Formula, Space group, Theory, Result
MgAl2SiAs4, "Pmn21, no. 31", G0W0 with spin-orbit coupling, calculated band gap 2.38 eV
delafossite cuprous ferrite, -, HSE, calculated least direct gap 2.13 eV
Cs5Ta4ReOF28, P1, HSE, calculated band gap with spin-orbit coupling 3.18 eV
MgGa2SiAs4, I-4, HSE, calculated least direct gap 1.35 eV